Simulation summary

Q: What does r2SCAN give for SrMg3SnN4 (space group Cm)?
A: The elastic constant (C44) is 52.8 GPa, the elastic constant (C55) is 78.3 GPa, the elastic constant (C66) is 48.6 GPa, the elastic constant (C15) is 16.8 GPa, the elastic constant (C25) is -2.6 GPa and the elastic constant (C35) is 2.4 GPa.

Task: estimate the HSE06 result for Ba₂MoO₃F₄ (space group Cc).
Answer: electronic permittivity 2.97, refractive index 1.72, birefringence 0.156, reflectance below the gap 0.070 and electronic polarisability 14.8 Å³ per formula unit